[r2SCAN+D4] ordered K₀.₄Na₀.₆Br (space group I4/mmm), rubidium at the potassium position, 1 in 10: calculated max. energy gap near EF = 4.779 eV, calculated HOMO-LUMO gap = 4.779 eV
[DFT (r2SCAN)] α-Bi₂Pd, (010) surface, 6.5 Å film: work function = 4.22 eV
[LAK] Al₃B₂P₅ (space group Cm), sulfur at the phosphorus position (next to 1 Al and 3 B), 1 in 15: calculated max. energy gap near EF = 0.915 eV, calculated HOMO-LUMO gap = 0.241 eV
[DFT (r2SCAN)] ordered Sc₀.₆In₀.₄N (space group C2/m): average electronic part of the relative permittivity = 8.578
[DFT (PBE)] AgCuNiSn (space group F-43m), (110) surface, 4.4 Å film: nearest-neighbor distance averaged over all atoms = 2.618 Å, film thickness (nucleus to nucleus) = 2.911 Å, shortest interatomic distance = 2.584 Å
[DFT (LDA)] Ag (space group Fm-3m), (001) surface, 6.2 Å film: DOS within ~0.2 eV of EF = 0.366 states/eV per atom
[DFT (PBE)] Sn₂GeSTe₂ (space group P3m1), (112̄0) surface, 6.3 Å film (remark: doubtful: it includes the strain energy of another functional's geometry): E_surf = 0.29 J/m2
[PET-MAD-S 1.6 (machine-learned potential)] Hf3NbN4 (space group Pm-3m), Zr substituting for Hf, 1 in 12: substitutional energy = -0.12 eV